First-principles data

Formula  Case  Functional  Remark  Result
bare Pt(111)  W atom (in Cl3W; bonded to 3 Cl, and to 3 Pt of the surface) of the adsorbed product of the step WCl4* → WCl3* + Cl* (earlier: WCl5 dissociates at its bond to Cl), coverage 0.94 per nm²  r²SCAN ΔSCF on r²SCAN+rVV10 geometries  not checked against measurements; the program warned about the relaxation's electronic state; the product may have lower forms; less sure for a transition metal in a compound  core-level W 4f7/2 binding-energy shift (relative to W bonded to 6 F in gaseous WF6, after adding the adsorbate-free surface's work function) -6.94 eV; initial-state part of the W 4f7/2 shift (relative to W bonded to 6 F in gaseous WF6, after adding the adsorbate-free surface's work function) -2.55 eV; final-state (screening) part of the W 4f7/2 shift (relative to W bonded to 6 F in gaseous WF6, after adding the adsorbate-free surface's work function) -4.39 eV
clean (110) surface of GaAs  W atom (in F5W; bonded to 5 F, and to As of the surface) of the adsorbed product of the step WF6 → WF5* + F*, adsorbate coverage of 0.74 per nm²  PBEsol ΔSCF on r²SCAN+rVV10 geometries  not checked against measurements; the product may have lower forms; less sure, as electrons probably drifted into a level that the hole pulls down; less sure for a transition metal in a compound  core-level W 4f7/2 binding-energy shift (relative to W bonded to 6 F in gaseous WF6) -5.46 eV